Computed values

B-Ta2O5, Se at the O position, 8f site, CN = 2 (Ta), mean bond length 1.92 Å, with elemental-phase reservoirs; r²SCAN with HSE06 band edges (remark: not checked against measurements); formation energy with Fermi level in mid gap: 4.88 eV; most stable charge with Fermi level in mid gap: 4 e
Ru(0001) with one hcp-bound O atom per four top-layer Ru atoms (2×2 periodicity), Br atom (bonded to 3 Ru of the surface; one of 2 alike) of reacted Br2 (split into 2 × Br (on Ru)), surface coverage 0.99 nm⁻²; PBEsol ΔSCF on r²SCAN+rVV10 geometries (remark: not checked against measurements; other products may be lower); core-level Br 3d5/2 binding-energy shift (relative to Br bonded to Br in gaseous Br2, after adding the adsorbate-free surface's work function): -3.12 eV